With r2SCAN+rVV10, we obtain for the (131) surface of Fe5Ni in Cmmm a work function Φ of 4.89 eV.
With r2SCAN+rVV10, we obtain for Sc5Ga3(001) surface in #140 a work function Φ of 4.18 eV.